disilicon tritelluride (space group C2/c, no. 15), (0 1 0) facet | r²SCAN | specific surface energy 0.05 J/m2
AcAs (space group Fm-3m, no. 225), temperature: 900, bands: hse06, carriers: electrons, doping: 19 | r²SCAN's bands fitted to HSE06's (with spin-orbit coupling) | HSE06+SOC band gap of the bands used 0.28 eV